Calculations on O on Ge's site in diamond-cubic Ge (Fd-3m) (at the measured lattice, charge 0, atom: Ge with 1 O at 1.85 Å and 3 Ge at 2.44 to 2.56 Å, 1.9 Å from the defect) with r²SCAN ΔSCF (remark: such values missed their lab check; one k-point can split like atoms by about 0.3 eV) yield an initial-state Ge 2p binding-energy shift with respect to the pristine crystal of 0.31 eV and a final-state relaxation contribution to the Ge 2p BE shift from the perfect-lattice value of 0.20 eV.
Calculations on the Se_{Si} defect in zinc-blende Si0.5Ge0.5 (F-43m) (an ordered alloy, charge +2, atom: Ge with 3 Si at 2.40 Å and 1 Se at 2.59 Å, 2.6 Å from the defect) with r²SCAN ΔSCF (remark: such values missed their lab check; one k-point can split like atoms by about 0.3 eV) yield an initial-state Ge 2p binding-energy shift with respect to the pristine crystal of 1.18 eV.